Formula; Space group; System; Theory; Remark; Energy of substitution [eV]
CaMo6S8; R-3; P substituting for S (next to 1 Ca and 3 Mo), 1 in 16; r2SCAN+D3(BJ); -; 2.05
As2Ge2Te5; P-3m1, trigonal; Sb_As defect, 1 out of 8; r2SCAN+rVV10; -; -0.27
Al5In2Sb7; I-4m2, tetragonal; Si_Al defect (site 3 of 3), 1 out of 10; PET-OMAD-S (machine-learned potential); -; 0.89
ScCoCuSn; F-43m; Au substituting for Cu, 1 in 8; DFT (PBEsol); -; -0.04
AuInSn; P63mc; Zn substituting for Au, 1 in 8; r2SCAN meta-GGA; -; 0.61
AlO3Sc perovskite; Pnma, orthorhombic; Lu_Sc defect, 1 out of 8; r2SCAN+rVV10; -; -0.05
C2OTi3; C2/m, monoclinic; vanadium at the Ti position (site 1 of 2), 1 out of 18; r2SCAN meta-GGA; -; 1.20
BaP10; Cmc21, orthorhombic; Sb_P defect (site 6 of 8), 1 out of 60; r2SCAN+rVV10; -; 0.90
Ag2GeTe4Zn; I-4, tetragonal; As_Te defect, 1 out of 16; r2SCAN meta-GGA; -; 0.97
PtTe; R-3m, rhombohedral; Al_Pt defect, 1 out of 14; vdW-DF2; doubtful: it includes the strain energy of another functional's geometry; -0.39
Ag3Pt; Pm-3m, cubic; Cu_Ag defect, 1 out of 24; r2SCAN+SOC; doubtful: it includes the strain energy of another functional's geometry; 0.15
monoclinic La2O5Si; -; B_Si defect, 1 out of 4; AM05; doubtful: it includes the strain energy of another functional's geometry; 3.75
Br2I4NbRb2; C2/m, monoclinic; Cl_I defect (3-fold site), 1 out of 16; HSE06 hybrid DFT; doubtful: it includes the strain energy of another functional's geometry; -0.81
KLaNaNbO5; P4/nmm, tetragonal; Ta_Nb defect, 1 out of 4; optPBE-vdW; doubtful: it includes the strain energy of another functional's geometry; -0.39
KLaS4Si; P21, monoclinic; Ca_K defect, 1 out of 4; r2SCAN+rVV10; doubtful: it includes the strain energy of another functional's geometry; 0.62
ZnIn2SnAs4; I-42m; Te substituting for As, 1 in 16; r2SCAN+D3(BJ)+SOC; doubtful; 0.59
Al6CaPt4; P-6m2, hexagonal; In_Al defect (5-fold site), 1 out of 18; MACE-MPA-0 (machine-learned potential); -; 1.18
HfSSe3Zr; P-3m1, trigonal; Sc_Hf defect, 1 out of 8; rVV10; -; -0.07
Pt2Sc4Zn; R-3m, rhombohedral; Zr_Sc defect (11-fold site), 1 out of 16; HSE06 hybrid DFT; -; 0.63
B2Nb3; P4/mbm, tetragonal; Mo_Nb defect (6-fold site), 1 out of 18; PET-MAD-S 1.6 (machine-learned potential); -; 0.52
orthorhombic KNbO3; -; Mo_Nb defect, 1 out of 6; mBEEF; doubtful: it includes the strain energy of another functional's geometry; 3.58
YSc6N7; Immm; O substituting for N (site 4 of 4), 1 in 14; r2SCAN meta-GGA; -; -3.09
Be2Te3Zn; Cc, monoclinic; Al_Zn defect, 1 out of 6; PET-OMat-S (machine-learned potential); -; 0.84
Sn2SiGe3; P1; Bi substituting for Ge (site 3 of 6), 1 in 12; r2SCAN meta-GGA; doubtful; 1.00